Calculated properties

YPd6Sb (yttrium palladium antimonide) [No. 123], uniaxial strain ∥ [001]: +2.4%; DFT-r2SCAN; density of electronic states g(E) within roughly 0.2 eV on either side of the Fermi level 0.424 states/eV per atom; ΔE vs. the undeformed cell 3.594 meV per atom; σ (uniaxial, tension positive) 2.863 GPa
Au3In2 intermetallic [No. 164]; SG4; density of electronic states g(E) within roughly 0.2 eV on either side of the Fermi level 0.263 states/eV per atom
Nb8Co intermetallic [No. 69], external pressure of 4 GPa; r²SCAN+rVV10; density of electronic states g(E) within roughly 0.2 eV on either side of the Fermi level 0.975 states/eV per atom; spin polarisation of the electronic states near the Fermi level 5.14 %; largest atomic spin magnetic moment 1.405 Bohr magnetons
As3B2In2Sb [No. 42], external pressure of 0.5 GPa; DFT-PBEsol; density of electronic states g(E) within roughly 0.2 eV on either side of the Fermi level 0.101 states/eV per atom
Zr3O [P6322], +1.5% biaxial strain in the (11-20) plane; DFT-r2SCAN; density of electronic states g(E) within roughly 0.2 eV on either side of the Fermi level 0.653 states/eV per atom; ΔE vs. the undeformed cell 4.850 meV per atom; mean in-plane stress σ_∥ (positive = tensile) 2.849 GPa
CPbSiSn [No. 25], cell parameters taken from GeSiCSn; DFT-PBEsol; density of electronic states g(E) within roughly 0.2 eV on either side of the Fermi level 0.303 states/eV per atom
Hf2Ti2In intermetallic [No. 47], under biaxial strain of +2% in the (001) plane, other dimensions fixed; DFT-r2SCAN; density of electronic states g(E) within roughly 0.2 eV on either side of the Fermi level 0.965 states/eV per atom; mean in-plane stress σ_∥ (positive = tensile) 4.640 GPa
C3Hf2OSn2 [No. 166], external pressure of 15 GPa; r²SCAN+SOC; density of electronic states g(E) within roughly 0.2 eV on either side of the Fermi level 0.294 states/eV per atom
Nb5VCoAu intermetallic [No. 25]; DFT-r2SCAN; density of electronic states g(E) within roughly 0.2 eV on either side of the Fermi level 1.182 states/eV per atom
Pd [Fm-3m]; DFT-r2SCAN; density of electronic states g(E) within roughly 0.2 eV on either side of the Fermi level 2.190 states/eV per atom; average v_F 2.873 10⁵ m/s; VRH shear modulus G 46.20 GPa; Young's modulus E in the Hill approximation 127.9 GPa; second-order elastic constant C11 215.6 GPa; second-order elastic constant C12 168.6 GPa [measured: shear modulus 43 GPa (polycrystal), Young's modulus 123 GPa (polycrystal, conventional grain size), C11 227.1 GPa (single crystal, 300 K), C12 176 GPa (cubic, single crystal, 298 K, adiabatic)]
PtCoO2 [R-3m], -1.5% uniaxial strain along [0001]; rSCAN; density of electronic states g(E) within roughly 0.2 eV on either side of the Fermi level 0.104 states/eV per atom
Zr3VIn2C2 (zirconium vanadium indium carbide) [No. 156]; AM05; density of electronic states g(E) within roughly 0.2 eV on either side of the Fermi level 0.399 states/eV per atom
ordered Ta0.25Nb0.75As0.25P0.75 [No. 8], external pressure of 5 GPa; rSCAN; density of electronic states g(E) within roughly 0.2 eV on either side of the Fermi level 0.124 states/eV per atom
TiTa2Mo5 [I4/mmm], +1.6% uniaxial strain along [110]; DFT (LDA); density of electronic states g(E) within roughly 0.2 eV on either side of the Fermi level 0.774 states/eV per atom
Ru3CoAgAl4 intermetallic [No. 42], +2.4% (001) biaxial strain; DFT-PBEsol (remark: doubtful: the average over energy may be far from the value at the Fermi level itself, and can even change the other way); density of electronic states g(E) within roughly 0.2 eV on either side of the Fermi level 0.785 states/eV per atom
Ta5Mo [Cmmm], at 12 GPa; r²SCAN-L; density of electronic states g(E) within roughly 0.2 eV on either side of the Fermi level 1.083 states/eV per atom
MgTaAu6 intermetallic [No. 123], +1.2% (100) biaxial strain; DFT-PBEsol; density of electronic states g(E) within roughly 0.2 eV on either side of the Fermi level 0.595 states/eV per atom; ΔE vs. the undeformed cell 0.291 meV per atom; mean in-plane stress σ_∥ (positive = tensile) 0.506 GPa
SrMgPd2Si2 (strontium magnesium palladium silicide) [No. 164]; DFT-r2SCAN; density of electronic states g(E) within roughly 0.2 eV on either side of the Fermi level 0.383 states/eV per atom
Ni2CuSn4 intermetallic [No. 166]; DFT-r2SCAN; density of electronic states g(E) within roughly 0.2 eV on either side of the Fermi level 0.323 states/eV per atom
BaMgNi5P2 (barium magnesium nickel phosphide) [No. 123], uniaxial strain ∥ [110]: -0.5%; DFT-r2SCAN; density of electronic states g(E) within roughly 0.2 eV on either side of the Fermi level 0.626 states/eV per atom; ΔE vs. the undeformed cell 0.003 meV per atom; σ (uniaxial, tension positive) -0.056 GPa
AsCdI [No. 11]; rev-vdW-DF2; density of electronic states g(E) within roughly 0.2 eV on either side of the Fermi level 0.196 states/eV per atom
PtCuGaMg intermetallic [No. 216]; mBEEF; density of electronic states g(E) within roughly 0.2 eV on either side of the Fermi level 0.285 states/eV per atom; average v_F 11.11 10⁵ m/s
Ba2Ni4Sn3Bi intermetallic [No. 115]; HISS; density of electronic states g(E) within roughly 0.2 eV on either side of the Fermi level 0.323 states/eV per atom
S5SeSn3 [No. 156]; rev-vdW-DF2; density of electronic states g(E) within roughly 0.2 eV on either side of the Fermi level 0.212 states/eV per atom